Calculated properties

formula, system, method, remark, result
Pt(111)/wz-Al0.67Sc0.33N(0001)/Pt(111) heterostructure under short-circuit conditions, "12 cation monolayers, chemically ordered with zigzag rows of the minor cation, single-domain state, abrupt contacts to fcc Pt strained onto the film", TASK on r2SCAN+rVV10 geometries, the same calculation in HSE06 missed its lab check, electron injection barrier at the electrode from which the polarization points away 2.34 eV; Φn (P pointing toward the interface) 2.69 eV; Schottky barrier for holes ΦBp (P away from the contact) 1.62 eV; hole injection barrier at the electrode to which the polarization points 1.27 eV
zero-bias junction of FE Hf0.5Zr0.5O2(111) (Pca2_1) with N-terminated WN(0001) on both sides, "monodomain ordered-alloy ferroelectric 6 cation layers thick, NiAs-type WN constrained to its in-plane lattice, abrupt interfaces, polarization with respect to Fm-3m fluorite", HSE06 band edges on the r2SCAN+rVV10 line-up, this method missed its lab check; an electrode reconstructed, electron injection barrier at the electrode from which the polarization points away 2.25 eV; Φn (P pointing toward the interface) 2.83 eV; Schottky barrier for holes ΦBp (P away from the contact) 3.50 eV; hole injection barrier at the electrode to which the polarization points 2.91 eV
"thin-film Al0.67Sc0.33N(0001) capacitor (wurtzite phase, SrO-terminated SrNbO3(001) electrodes, short-circuited)", "8 cation planes thick, ordered alloy with zigzag chains of the rarer cation, cubic perovskite SrNbO3 strained to fit the film, abrupt single-domain model", spin-polarized r2SCAN+rVV10 on geometries relaxed without spin, "the same calculation in HSE06 missed its lab check; an electrode reconstructed; carriers spilled into the film in r2SCAN+rVV10, so barriers and fields reflect a pinned band edge, not the interface", electron injection barrier at the electrode from which the polarization points away 1.39 eV; Φn (P pointing toward the interface) -0.99 eV; Schottky barrier for holes ΦBp (P away from the contact) 1.02 eV; hole injection barrier at the electrode to which the polarization points 3.40 eV
Ag(111)/wz-AlN(0001)/Ag(111) heterostructure under short-circuit conditions, "8 cation layers, fcc silver pseudomorphic to the film, single ferroelectric domain, abrupt junctions", r2SCAN+rVV10, the same calculation in HSE06 missed its lab check; the electrode is strained by up to 5.3%; an electrode reconstructed, electron injection barrier at the electrode from which the polarization points away 3.84 eV; Φn (P pointing toward the interface) 2.55 eV; Schottky barrier for holes ΦBp (P away from the contact) 1.06 eV; hole injection barrier at the electrode to which the polarization points 2.34 eV
shorted FeCAP made of (001)-oriented Pca21 HfO2 and W(110) electrodes, "t = 8 cation planes, W (bcc) strained to film, abrupt, single-domain, P relative to Fm-3m fluorite", PBEsol on r2SCAN+rVV10 geometries, the same calculation in HSE06 missed its lab check, electron injection barrier at the electrode from which the polarization points away 1.68 eV; Φn (P pointing toward the interface) 1.93 eV; Schottky barrier for holes ΦBp (P away from the contact) 2.73 eV; hole injection barrier at the electrode to which the polarization points 2.48 eV
short-circuited Ag(001)/PbZr0.5Ti0.5O3(001)/Ag(001) capacitor with a tetragonal P4mm film, "17 cation planes thick, ending in PbO, ordered alloy, fcc Ag strained to fit the film, single domain", PBEsol on r2SCAN+rVV10 geometries, the same calculation in HSE06 missed its lab check; an interface reacted, electron injection barrier at the electrode from which the polarization points away 1.33 eV; Φn (P pointing toward the interface) 0.98 eV; Schottky barrier for holes ΦBp (P away from the contact) 1.06 eV; hole injection barrier at the electrode to which the polarization points 1.41 eV
short-circuited Pd(001)/BaTiO3(001)/Pd(001) capacitor with a tetragonal P4mm film, "17 cation planes thick, ending in TiO2, fcc Pd strained to fit the film, abrupt single-domain model", PBEsol with a finer k-mesh on r2SCAN+rVV10 geometries, "the same calculation in HSE06 missed its lab check; carriers spilled into the film in r2SCAN+rVV10, so barriers and fields reflect a pinned band edge, not the interface", electron injection barrier at the electrode from which the polarization points away 0.30 eV; Φn (P pointing toward the interface) -0.18 eV; Schottky barrier for holes ΦBp (P away from the contact) 1.51 eV; hole injection barrier at the electrode to which the polarization points 1.99 eV
shorted capacitor of wurtzite Al0.67Sc0.33N (0001) on Pt(111) and under Ti-ended TiN(111), "8 cation planes thick, ordered alloy with zigzag chains of the rarer cation, fcc Pt and rock-salt TiN strained to fit the film, abrupt single-domain model, polarized away from the top interface", PBEsol with a finer k-mesh on r2SCAN+rVV10 geometries, the same calculation in HSE06 missed its lab check; the top electrode is strained by up to 5.6%, electron injection barrier at the electrode from which the polarization points away 0.51 eV; Φn (P pointing toward the interface) 1.92 eV; Schottky barrier for holes ΦBp (P away from the contact) 2.42 eV; hole injection barrier at the electrode to which the polarization points 1.01 eV
Al(111)/wz-Al0.67Sc0.33N(0001)/Al(111) heterostructure under short-circuit conditions, "12 cation monolayers, chemically ordered with zigzag rows of the minor cation, single-domain state, abrupt contacts to fcc Al strained onto the film", TASK on r2SCAN+rVV10 geometries, the same calculation in HSE06 missed its lab check; an electrode reconstructed, electron injection barrier at the electrode from which the polarization points away 1.22 eV; Φn (P pointing toward the interface) 1.48 eV; Schottky barrier for holes ΦBp (P away from the contact) 2.74 eV; hole injection barrier at the electrode to which the polarization points 2.49 eV
slab of Pca2_1 Hf0.5Zr0.5O2(001) in contact on both sides with the Si face of short-circuited CoSi2(001) electrodes, "8 cation planes thick, ordered alloy, fluorite-type CoSi2 strained to fit the film, abrupt single-domain model, polarization counted from cubic fluorite, with 1 O removed for each outermost cation at its top interface, polarized away from the top interface", PBEsol with a finer k-mesh on r2SCAN+rVV10 geometries, the same calculation in HSE06 missed its lab check; the electrode is strained by up to 5.1%, electron injection barrier at the electrode from which the polarization points away 1.29 eV; Φn (P pointing toward the interface) 1.32 eV; Schottky barrier for holes ΦBp (P away from the contact) 2.75 eV; hole injection barrier at the electrode to which the polarization points 2.72 eV
shorted FeCAP made of (111)-oriented Pca21 Hf0.5Zr0.5O2 and Ru(0001) electrodes, "6 cation planes thick, ordered alloy, at -1% biaxial strain, hcp Ru strained to fit the film, abrupt single-domain model, polarization counted from cubic fluorite", RPBE on r2SCAN+rVV10 geometries, the same calculation in HSE06 missed its lab check, electron injection barrier at the electrode from which the polarization points away 1.62 eV; Φn (P pointing toward the interface) 1.83 eV; Schottky barrier for holes ΦBp (P away from the contact) 2.54 eV; hole injection barrier at the electrode to which the polarization points 2.33 eV
tetragonal P4mm BaTiO3(001) slab between two TiC(001) contacts held at the same potential, "16 cation planes thick, ending in TiO2 below and BaO above, rock-salt TiC strained to fit the film, abrupt single-domain model, polarized toward the top interface", HSE06 band edges on the r2SCAN+rVV10 line-up, this method missed its lab check; the electrode is strained by up to 8.2%, electron injection barrier at the electrode from which the polarization points away 1.10 eV; Φn (P pointing toward the interface) 0.75 eV; Schottky barrier for holes ΦBp (P away from the contact) 2.22 eV; hole injection barrier at the electrode to which the polarization points 2.58 eV
tetragonal P4mm KNbO3(001) slab between two TiC(001) contacts held at the same potential, "16 cation planes thick, ending in NbO2 below and KO above, rock-salt TiC strained to fit the film, abrupt single-domain model, polarized away from the top interface", LDA on r2SCAN+rVV10 geometries, "the same calculation in HSE06 missed its lab check; the electrode is strained by up to 8.1%; sensitive to the k-mesh; carriers spilled into the film in r2SCAN+rVV10, so barriers and fields reflect a pinned band edge, not the interface", electron injection barrier at the electrode from which the polarization points away 0.06 eV; Φn (P pointing toward the interface) -0.46 eV; Schottky barrier for holes ΦBp (P away from the contact) 1.46 eV; hole injection barrier at the electrode to which the polarization points 1.97 eV
FE Hf0.5Zr0.5O2(111) (Pca2_1) between (111)-oriented vanadium plates with no voltage across them, "single-domain ordered-alloy slab with 6 cation planes, bcc vanadium strained to fit it, atomically abrupt interfaces, polarization measured from the cubic fluorite structure", r2SCAN+rVV10, the same calculation in HSE06 missed its lab check; an electrode reconstructed, electron injection barrier at the electrode from which the polarization points away 0.97 eV; Φn (P pointing toward the interface) 1.16 eV; Schottky barrier for holes ΦBp (P away from the contact) 3.61 eV; hole injection barrier at the electrode to which the polarization points 3.41 eV
short-circuited Al(001)/KNbO3(001)/Al(001) capacitor with a tetragonal P4mm film, "16 cation planes thick, ending in NbO2 below and KO above, fcc Al strained to fit the film, abrupt single-domain model, polarized toward the top interface", HSE06 band edges on the r2SCAN+rVV10 line-up, "this method missed its lab check; an electrode reconstructed; sensitive to the k-mesh; carriers spilled into the film in r2SCAN+rVV10, so barriers and fields reflect a pinned band edge, not the interface", electron injection barrier at the electrode from which the polarization points away -0.19 eV; Φn (P pointing toward the interface) -0.11 eV; Schottky barrier for holes ΦBp (P away from the contact) 3.10 eV; hole injection barrier at the electrode to which the polarization points 3.02 eV
a shorted capacitor of polar (Pca21) ZrO2 (001) between Pd(111) electrodes, "8 cation planes thick, fcc Pd strained to fit the film, abrupt single-domain model, polarization counted from cubic fluorite", TASK on r2SCAN+rVV10 geometries, the same calculation in HSE06 missed its lab check; the electrode is strained by up to 5.9%, electron injection barrier at the electrode from which the polarization points away 2.68 eV; Φn (P pointing toward the interface) 3.04 eV; Schottky barrier for holes ΦBp (P away from the contact) 2.42 eV; hole injection barrier at the electrode to which the polarization points 2.06 eV
shorted FeCAP made of (001)-oriented Pca21 ZrO2 and Zr(0001) electrodes, "hcp zirconium constrained to the film's in-plane cell, film 8 cationic layers thick, one domain, sharp interfaces, polarization defined against the cubic fluorite parent", RPBE on r2SCAN+rVV10 geometries, the same calculation in HSE06 missed its lab check; the electrode is strained by up to 6.2%; an electrode reconstructed, electron injection barrier at the electrode from which the polarization points away 0.47 eV; Φn (P pointing toward the interface) 0.65 eV; Schottky barrier for holes ΦBp (P away from the contact) 3.44 eV; hole injection barrier at the electrode to which the polarization points 3.25 eV
shorted FeCAP made of (001)-oriented Pca21 Hf0.5Zr0.5O2 and Mo(110) electrodes, "8 cation planes thick, ordered alloy, bcc Mo strained to fit the film, abrupt single-domain model, polarization counted from cubic fluorite, with 1/2 O removed for each outermost cation at its top interface, polarized away from the top interface", LDA on r2SCAN+rVV10 geometries, the same calculation in HSE06 missed its lab check, electron injection barrier at the electrode from which the polarization points away 1.20 eV; Φn (P pointing toward the interface) 1.15 eV; Schottky barrier for holes ΦBp (P away from the contact) 2.80 eV; hole injection barrier at the electrode to which the polarization points 2.84 eV
short-circuited Rh(001)/BaTiO3(001)/Rh(001) capacitor with a tetragonal P4mm film, "single-domain slab of 16 cation layers, bottom plane TiO2, top plane BaO, fcc Rh constrained to the slab's in-plane lattice, abrupt contacts, initially downward polarization spontaneously reversed to upward", r2SCAN+rVV10, the same calculation in HSE06 missed its lab check, electron injection barrier at the electrode from which the polarization points away 0.48 eV; Φn (P pointing toward the interface) 0.80 eV; Schottky barrier for holes ΦBp (P away from the contact) 1.75 eV; hole injection barrier at the electrode to which the polarization points 1.43 eV
a shorted capacitor of tetragonal (P42/nmc) Hf0.5Zr0.5O2 (100) between Ti-ended TiN(111) electrodes, "8 cation planes thick, ordered alloy, clamped to the polar phase's lattice, pseudocubic indices, fourfold axis in the plane along the polar phase's long axis, rock-salt TiN strained to fit the film, abrupt single-domain model", PBEsol on r2SCAN+rVV10 geometries, the same calculation in HSE06 missed its lab check, two-interface average electron barrier Φe 0.47 eV; ΦBp (mean of top and bottom interfaces) 3.79 eV
shorted MIM structure with nickel-terminated NiAl(001) plates and a (001)-oriented P4mm BaTiO3 insulator, "BaO-terminated film of 17 cation planes, NiAl electrodes (CsCl structure) coherently strained to the film, sharp interfaces, monodomain", PBEsol with a finer k-mesh on r2SCAN+rVV10 geometries, the same calculation in HSE06 missed its lab check, electron injection barrier at the electrode from which the polarization points away 0.53 eV; Φn (P pointing toward the interface) 0.34 eV; Schottky barrier for holes ΦBp (P away from the contact) 1.29 eV; hole injection barrier at the electrode to which the polarization points 1.48 eV
zero-bias junction of w-Al0.67Sc0.33N(0001) with Ti-terminated TiN(111) on both sides, "8 cation planes thick, ordered alloy with zigzag chains of the rarer cation, rock-salt TiN strained to fit the film, abrupt single-domain model, with 1 N added for each outermost cation at its top interface, polarized away from the top interface", HSE06 band edges on the r2SCAN+rVV10 line-up, this method missed its lab check; the electrode is strained by up to 5.6%; an electrode reconstructed, electron injection barrier at the electrode from which the polarization points away 2.42 eV; Φn (P pointing toward the interface) 1.98 eV; Schottky barrier for holes ΦBp (P away from the contact) 1.73 eV; hole injection barrier at the electrode to which the polarization points 2.17 eV
a shorted capacitor of wurtzite AlN (0001) between N-ended TiN(111) electrodes, "8 cation planes thick, rock-salt TiN strained to fit the film, abrupt single-domain model", PBEsol in Quantum ESPRESSO on r2SCAN+rVV10 geometries, the same calculation in HSE06 missed its lab check; an electrode reconstructed; sensitive to the k-mesh, electron injection barrier at the electrode from which the polarization points away 2.35 eV; Φn (P pointing toward the interface) 2.72 eV; Schottky barrier for holes ΦBp (P away from the contact) 1.87 eV; hole injection barrier at the electrode to which the polarization points 1.50 eV
short-circuited thin-film capacitor of (001)-oriented P4mm BaTiO3 contacted by the RuO2 planes of two SrRuO3(001) electrodes, "17 cation planes with BaO outermost, ε_biaxial = -1%, SrRuO3 (Pm-3m perovskite) strained to the film's in-plane cell, sharp-interface monodomain model", RPBE on r2SCAN+rVV10 geometries, "the same calculation in HSE06 missed its lab check; sensitive to spin; a band edge is near the Fermi level in r2SCAN+rVV10, so carriers may spill into the film", electron injection barrier at the electrode from which the polarization points away 0.95 eV; Φn (P pointing toward the interface) 0.03 eV; Schottky barrier for holes ΦBp (P away from the contact) 0.97 eV; hole injection barrier at the electrode to which the polarization points 1.88 eV
a shorted capacitor of wurtzite AlN (0001) between RuO2-ended SrRuO3(001) electrodes, "8 cation planes thick, cubic perovskite SrRuO3 strained to fit the film, single domain", PBEsol with a finer k-mesh on r2SCAN+rVV10 geometries, the same calculation in HSE06 missed its lab check; an electrode reconstructed; an interface reacted; sensitive to spin, electron injection barrier at the electrode from which the polarization points away 2.66 eV; Φn (P pointing toward the interface) 1.90 eV; Schottky barrier for holes ΦBp (P away from the contact) 1.54 eV; hole injection barrier at the electrode to which the polarization points 2.30 eV
a shorted capacitor of wurtzite AlN (0001) between Al-ended NiAl(001) electrodes, "8 cation planes thick, CsCl-type NiAl strained to fit the film, abrupt single-domain model", RPBE on r2SCAN+rVV10 geometries, the same calculation in HSE06 missed its lab check; the electrode is strained by up to 6.0%, electron injection barrier at the electrode from which the polarization points away 1.54 eV; Φn (P pointing toward the interface) 2.42 eV; Schottky barrier for holes ΦBp (P away from the contact) 2.82 eV; hole injection barrier at the electrode to which the polarization points 1.95 eV
shorted FeCAP made of (001)-oriented Pca21 Hf0.5Zr0.5O2 and W(110) electrodes, "8 cation planes thick, ordered alloy, bcc W strained to fit the film, abrupt single-domain model, polarization counted from cubic fluorite, with Ta in place of all the outermost cations and 1/2 O added for each outermost cation at its top interface, polarized away from the top interface", TASK on r2SCAN+rVV10 geometries, the same calculation in HSE06 missed its lab check, electron injection barrier at the electrode from which the polarization points away 2.34 eV; Φn (P pointing toward the interface) 2.36 eV; Schottky barrier for holes ΦBp (P away from the contact) 3.05 eV; hole injection barrier at the electrode to which the polarization points 3.03 eV
shorted ferroelectric capacitor of (001)-oriented ZrO2 (space group Pca2_1) with VO2-terminated SrVO3(001) electrodes, "8 cation planes thick, cubic perovskite SrVO3 strained to fit the film, abrupt single-domain model, polarization counted from cubic fluorite", spin-polarized r2SCAN+rVV10 on geometries relaxed without spin, the same calculation in HSE06 missed its lab check; the electrode is strained by up to 6.3%; an electrode reconstructed; sensitive to spin, electron injection barrier at the electrode from which the polarization points away 2.15 eV; Φn (P pointing toward the interface) 2.97 eV; Schottky barrier for holes ΦBp (P away from the contact) 2.28 eV; hole injection barrier at the electrode to which the polarization points 1.46 eV
short-circuited thin-film capacitor of (001)-oriented P4mm PbTiO3 contacted by the SrO planes of two SrRuO3(001) electrodes, "17 cation planes with TiO2 outermost, ε_biaxial = -1%, SrRuO3 (Pm-3m perovskite) strained to the film's in-plane cell, sharp-interface monodomain model", TASK on r2SCAN+rVV10 geometries, "the same calculation in HSE06 missed its lab check; sensitive to spin; carriers spilled into the film in r2SCAN+rVV10, so barriers and fields reflect a pinned band edge, not the interface", electron injection barrier at the electrode from which the polarization points away 1.82 eV; Φn (P pointing toward the interface) -0.20 eV; Schottky barrier for holes ΦBp (P away from the contact) 0.61 eV; hole injection barrier at the electrode to which the polarization points 2.63 eV
shorted MIM structure with iridium-terminated IrAl(001) plates and a (001)-oriented P4mm BaTiO3 insulator, "16 cation planes thick, ending in TiO2 below and BaO above, CsCl-type IrAl strained to fit the film, abrupt single-domain model, polarized toward the top interface", LDA on r2SCAN+rVV10 geometries, the same calculation in HSE06 missed its lab check; the electrode is strained by up to 6.2%; a band edge may be pinned at the Fermi level, electron injection barrier at the electrode from which the polarization points away 0.21 eV; Φn (P pointing toward the interface) 0.53 eV; Schottky barrier for holes ΦBp (P away from the contact) 1.57 eV; hole injection barrier at the electrode to which the polarization points 1.25 eV
short-circuited Pt(001)/PbTiO3(001)/Pt(001) capacitor with a tetragonal P4mm film, "9 cation planes thick, ending in PbO, fcc Pt strained to fit the film, abrupt single-domain model", TASK on r2SCAN+rVV10 geometries, the same calculation in HSE06 missed its lab check; the film is so thin that its interfaces distort its middle, electron injection barrier at the electrode from which the polarization points away 1.54 eV; Φn (P pointing toward the interface) 1.19 eV; Schottky barrier for holes ΦBp (P away from the contact) 0.99 eV; hole injection barrier at the electrode to which the polarization points 1.33 eV
a shorted capacitor of polar (Pca21) Hf0.5Zr0.5O2 (001) on W(110) and under Mo(110), "8 cation planes thick, ordered alloy, bcc W and bcc Mo strained to fit the film, abrupt single-domain model, polarization counted from cubic fluorite, polarized toward the top interface", HSE06 band edges on the r2SCAN+rVV10 line-up, this method missed its lab check, electron injection barrier at the electrode from which the polarization points away 1.98 eV; Φn (P pointing toward the interface) 1.85 eV; Schottky barrier for holes ΦBp (P away from the contact) 3.79 eV; hole injection barrier at the electrode to which the polarization points 3.92 eV